Relaxed structures from a DFT study of pyridine adsorbed on bare zinc-blende ZnS(110)

They can include metastable forms and reference structures, such as a clean host or a free molecule. Learned potentials proposed many of the starting structures, and made any amorphous part.

A slab (C5H5NS30Zn30), relaxed in r2SCAN+rVV10 with the first 24 atoms held:
71
Lattice="11.3905 0 0 0 10.7391 0 0 0 29" pbc="T T F"
S 1.899 3.935 5
S 5.695 3.935 5.001
S 9.492 3.935 5
S 1.899 9.304 5
S 5.695 9.304 5.001
S 9.492 9.304 5
Zn 0 5.002 5.55
Zn 3.797 5.002 5.551
Zn 7.594 5.002 5.551
Zn 0 10.371 5.551
Zn 3.797 10.371 5.551
Zn 7.594 10.371 5.551
S 0 1.351 7.039
S 3.797 1.351 7.039
S 7.594 1.351 7.039
Zn 1.899 2.704 6.959
Zn 5.695 2.704 6.959
Zn 9.492 2.704 6.959
S 0 6.721 7.039
S 3.797 6.72 7.039
S 7.594 6.72 7.039
Zn 1.899 8.074 6.959
Zn 5.695 8.073 6.959
Zn 9.492 8.074 6.959
Zn 3.8 0.003 8.933
Zn 11.388 0.003 8.933
S 1.899 4 8.936
S 5.696 3.997 8.935
S 9.492 3.997 8.935
Zn 3.8 5.363 8.927
Zn 7.594 5.362 8.925
Zn 11.388 5.363 8.926
S 1.899 9.382 8.929
S 5.696 9.381 8.924
S 9.492 9.381 8.924
Zn 7.594 0.008 8.959
S 3.801 1.35 10.838
S 11.386 1.35 10.837
S 3.807 6.735 10.805
S 7.593 6.727 10.807
S 11.382 6.734 10.804
S 7.593 1.314 10.869
Zn 1.898 2.694 10.903
Zn 5.724 2.684 10.899
Zn 9.463 2.683 10.899
Zn 1.899 8.066 10.886
Zn 5.717 8.104 10.9
Zn 9.471 8.101 10.898
Zn 0.006 5.021 12.279
Zn 3.788 5.021 12.278
Zn 7.594 5.02 12.29
Zn 3.802 10.333 12.284
Zn 11.388 10.332 12.283
Zn 7.596 10.567 12.683
S 5.689 3.964 12.845
S 9.497 3.961 12.846
S 1.897 3.95 12.859
S 1.899 9.289 12.856
S 5.691 9.287 12.861
S 9.499 9.285 12.859
N 7.597 0.984 14.397
H 5.541 1.067 14.443
H 9.654 1.011 14.486
C 6.445 1.391 14.943
C 8.748 1.359 14.968
C 8.79 2.138 16.109
C 6.401 2.172 16.084
H 9.746 2.423 16.528
H 5.444 2.483 16.482
C 7.594 2.553 16.678
H 7.593 3.17 17.568

A slab (C5H5NS30Zn30), relaxed in r2SCAN+rVV10 with the first 24 atoms held:
71
Lattice="11.3905 0 0 0 10.7391 0 0 0 29" pbc="T T F"
S 1.899 3.935 5
S 5.695 3.935 5.001
S 9.492 3.935 5
S 1.899 9.304 5
S 5.695 9.304 5.001
S 9.492 9.304 5
Zn 0 5.002 5.55
Zn 3.797 5.002 5.551
Zn 7.594 5.002 5.551
Zn 0 10.371 5.551
Zn 3.797 10.371 5.551
Zn 7.594 10.371 5.551
S 0 1.351 7.039
S 3.797 1.351 7.039
S 7.594 1.351 7.039
Zn 1.899 2.704 6.959
Zn 5.695 2.704 6.959
Zn 9.492 2.704 6.959
S 0 6.721 7.039
S 3.797 6.72 7.039
S 7.594 6.72 7.039
Zn 1.899 8.074 6.959
Zn 5.695 8.073 6.959
Zn 9.492 8.074 6.959
S 1.899 4.011 8.929
S 5.697 4.011 8.925
S 9.493 4.012 8.923
Zn 3.801 5.372 8.933
Zn 11.389 5.372 8.932
S 1.901 9.37 8.936
S 5.698 9.367 8.934
S 9.493 9.367 8.935
Zn 0 10.731 8.925
Zn 3.802 10.733 8.927
Zn 7.595 10.731 8.924
Zn 7.595 5.377 8.96
S 3.811 1.367 10.804
S 7.596 1.358 10.805
S 11.385 1.362 10.803
S 3.804 6.72 10.837
S 11.388 6.719 10.837
Zn 1.902 2.695 10.886
Zn 5.721 2.737 10.903
Zn 9.475 2.729 10.893
S 7.596 6.683 10.868
Zn 1.901 8.062 10.902
Zn 5.726 8.053 10.897
Zn 9.465 8.053 10.898
Zn 0.004 4.96 12.279
Zn 3.808 4.965 12.286
Zn 0.008 10.389 12.279
Zn 3.788 10.391 12.277
Zn 7.597 10.39 12.287
Zn 7.608 5.197 12.683
S 5.691 9.335 12.842
S 9.498 9.33 12.847
S 1.906 3.918 12.855
S 5.699 3.923 12.864
S 9.507 3.909 12.854
S 1.9 9.318 12.859
N 7.642 6.352 14.397
H 9.699 6.322 14.48
H 5.588 6.488 14.453
C 6.503 6.791 14.947
C 8.805 6.699 14.962
C 8.873 7.487 16.097
C 6.485 7.584 16.08
H 9.838 7.748 16.509
H 5.538 7.924 16.478
C 7.691 7.938 16.666
H 7.71 8.563 17.55

A slab (C5H5NS30Zn30), relaxed in r2SCAN+rVV10 with the first 24 atoms held:
71
Lattice="11.3905 0 0 0 10.7391 0 0 0 29" pbc="T T F"
S 1.899 3.935 5
S 5.695 3.935 5.001
S 9.492 3.935 5
S 1.899 9.304 5
S 5.695 9.304 5.001
S 9.492 9.304 5
Zn 0 5.002 5.55
Zn 3.797 5.002 5.551
Zn 7.594 5.002 5.551
Zn 0 10.371 5.551
Zn 3.797 10.371 5.551
Zn 7.594 10.371 5.551
S 0 1.351 7.039
S 3.797 1.351 7.039
S 7.594 1.351 7.039
Zn 1.899 2.704 6.959
Zn 5.695 2.704 6.959
Zn 9.492 2.704 6.959
S 0 6.721 7.039
S 3.797 6.72 7.039
S 7.594 6.72 7.039
Zn 1.899 8.074 6.959
Zn 5.695 8.073 6.959
Zn 9.492 8.074 6.959
Zn 0.002 0.003 8.932
Zn 7.59 0.003 8.933
S 1.898 3.998 8.934
S 5.694 3.997 8.934
S 9.49 4 8.936
Zn 0 5.362 8.925
Zn 3.796 5.361 8.924
Zn 7.59 5.363 8.927
S 1.898 9.382 8.922
S 5.694 9.381 8.924
S 9.491 9.382 8.928
Zn 3.797 0.008 8.959
S 0.003 1.35 10.837
S 7.587 1.35 10.837
S 0.006 6.733 10.802
S 3.796 6.729 10.805
S 7.581 6.736 10.803
S 3.795 1.314 10.868
Zn 1.926 2.684 10.897
Zn 5.665 2.684 10.897
Zn 9.491 2.693 10.902
Zn 1.916 8.1 10.894
Zn 5.671 8.107 10.902
Zn 9.489 8.065 10.885
Zn 3.795 5.021 12.286
Zn 7.602 5.023 12.276
Zn 11.383 5.02 12.278
Zn 7.584 10.335 12.286
Zn 11.389 10.33 12.28
Zn 3.786 10.567 12.682
S 1.893 3.962 12.845
S 5.7 3.966 12.842
S 9.491 3.949 12.858
S 1.886 9.28 12.855
S 5.694 9.292 12.862
S 9.486 9.288 12.855
N 3.759 0.985 14.395
H 1.701 0.978 14.47
H 5.813 1.099 14.457
C 4.9 1.413 14.947
C 2.598 1.346 14.955
C 2.534 2.137 16.087
C 4.923 2.208 16.079
H 1.571 2.41 16.495
H 5.872 2.539 16.479
C 3.719 2.577 16.66
H 3.703 3.204 17.542

A slab (C5H5NS30Zn30), relaxed in r2SCAN+rVV10 with the first 24 atoms held:
71
Lattice="11.3905 0 0 0 10.7391 0 0 0 29" pbc="T T F"
S 1.899 3.935 5
S 5.695 3.935 5.001
S 9.492 3.935 5
S 1.899 9.304 5
S 5.695 9.304 5.001
S 9.492 9.304 5
Zn 0 5.002 5.55
Zn 3.797 5.002 5.551
Zn 7.594 5.002 5.551
Zn 0 10.371 5.551
Zn 3.797 10.371 5.551
Zn 7.594 10.371 5.551
S 0 1.351 7.039
S 3.797 1.351 7.039
S 7.594 1.351 7.039
Zn 1.899 2.704 6.959
Zn 5.695 2.704 6.959
Zn 9.492 2.704 6.959
S 0 6.721 7.039
S 3.797 6.72 7.039
S 7.594 6.72 7.039
Zn 1.899 8.074 6.959
Zn 5.695 8.073 6.959
Zn 9.492 8.074 6.959
Zn 0 0.008 8.94
Zn 3.798 0.009 8.935
S 1.894 3.994 8.936
S 5.694 3.99 8.94
S 9.489 3.992 8.935
Zn 3.794 5.357 8.927
Zn 7.591 5.353 8.92
Zn 11.387 5.358 8.923
S 1.901 9.385 8.928
S 5.696 9.389 8.92
S 9.49 9.389 8.919
Zn 7.595 0.018 8.964
S 11.383 1.347 10.85
S 3.799 1.355 10.838
S 0 6.745 10.786
S 3.791 6.718 10.811
S 7.582 6.734 10.786
S 7.598 1.322 10.898
Zn 1.893 2.699 10.914
Zn 5.715 2.692 10.918
Zn 9.481 2.698 10.917
Zn 1.899 8.083 10.894
Zn 5.687 8.08 10.871
Zn 9.475 8.087 10.876
Zn 3.804 5.012 12.307
Zn 7.591 5.046 12.288
Zn 0.037 5.054 12.282
Zn 3.781 10.354 12.299
Zn 11.364 10.352 12.326
Zn 7.591 10.412 12.521
S 9.514 4.015 12.823
S 5.662 9.261 12.84
S 1.903 3.95 12.865
S 5.71 3.956 12.866
S 9.492 9.244 12.854
S 1.886 9.297 12.865
H 7.872 2.482 14.321
C 8.128 1.566 14.838
H 6.114 0.789 14.861
H 10.222 2.033 15.037
C 7.152 0.619 15.125
C 9.434 1.32 15.246
C 7.526 10.208 15.825
C 9.695 0.149 15.946
H 6.787 9.448 16.059
N 8.766 9.973 16.24
H 10.7 10.671 16.296
